Calculations on Au on Ga's site in β-Ga2O3 (C2/m) (on the Ga site with 6 O neighbours at a mean 2.00 Å, net spin 0 μB at charge +2 and 1 μB at charge +1) with hybrid DFT (HSE06) (remark: from an extrapolated curve; such barriers missed their lab check, and real ones can be far lower) yield a classical capture barrier from the configuration-coordinate curves (electron capture at charge +2) of 0.68 eV.
With DFT (r2SCAN), we obtain for a Sr atom occupying a Zr lattice site in monoclinic ZrO₂ (M_tot = 1 μ_B at q = -1, M_tot = 0 μ_B at q = -2) (remark: one charge is never the lowest (negative U); such barriers missed their lab check, and real ones can be far lower) a classical capture barrier from the configuration-coordinate curves (electron capture at charge -1) of 0.74 eV.